Calculations on C$_{18}$H$_{16}$Ge (space group C2/c) with r²SCAN+rVV10 yield a splitting of the top two valence bands of 0.00 eV.
Calculations on Na3YBi2Se6 (space group C2/m) with r²SCAN+rVV10 yield a splitting of the top two valence bands of 0.46 eV.